Formula; Case; Theory; Remark; Eb/n relative to isolated gas-phase atoms (positive = bound) [eV]
a 3-atom Ni cluster on α-cristobalite SiO2(101) with 4.9 single silanols per nm²; lowest form found, unreacted with the surface; rev-vdW-DF2; "the same calculation in r2SCAN+rVV10 missed its lab check; rests on an intact structure that is metastable against reacting with the surface; the program warned about an electronic state; the flat form isn't level"; 2.36
Ag6 cluster on freestanding monolayer MoS2 with one in 16 top S atoms missing; lowest-energy geometry found, no chemical reaction with the support; HSE06+D3(BJ)//r2SCAN+rVV10; the same calculation in r2SCAN+rVV10 missed its lab check; 2.16
Pt_5 on fully CH3-terminated Si(111) (one CH3 on each top Si atom); lowest-energy geometry found, no chemical reaction with the support; PBEsol; "the same calculation in r2SCAN+rVV10 missed its lab check; a larger cell may hold a lower, longer shape; rests on an intact structure that is metastable against reacting with the surface; the program warned about an electronic state; a cluster changed between flat and heaped in this method; the flat form may be barely stable, or a saddle"; 3.80